Calculated properties

## low-density amorphous structure of InGaZnO$_{4}$ at 5.53 grams per cubic centimetre, Ga atom (bonded to 4 O at 1.84 to 1.87 Å), pristine structure from quench run 2
r2SCAN with semicore states results
remark: such values missed their lab check; a learned potential made the glass
⁷¹Ga quadrupolar coupling constant C_Q: -11.6 MHz